First-principles data

formula & space group & functional & result \\
\hline
NdCuZn & Pnma & r2SCAN meta-GGA & E$_{f}$ -0.30 eV atom⁻¹ \\
Mg$_{2}$As$_{2}$O$_{7}$ & P2$_{1}$/c & derived from HSE06, and from the study of self-trapping (r2SCAN, with the carrier's self-interaction removed) & calculated energy gap minus the level depth of the self-trapped hole polaron 2.96 eV \\